Calculations on the reaction O-H* + SiH3(NSi2H6) → O-SiH2(NSi2H6)* + H2 (first ligand exchange) on α-cristobalite SiO2(101) with 4.9 single silanols per nm² (1.63 nm² cell) with rev-vdW-DF2//r2SCAN+rVV10 (remark: not checked against measurements; includes a rearrangement after desorption) yield a desorption energy E_des of the gaseous product of -0.17 eV.
Calculations on the reaction Si-H* + Hf(MeCp)2Me(OMe) → Si-Hf(MeCp)2(OMe)* + CH4 (ligand exchange on a hydrogen-ended surface) on Si(100)-(2×1) with H-Si-Si-H surface dimers (surface supercell of 1.18 nm²) with ωB97M-V//r2SCAN+rVV10 (remark: not checked against measurements; includes a rearrangement after desorption) yield an E_des of the gaseous product of -0.37 eV.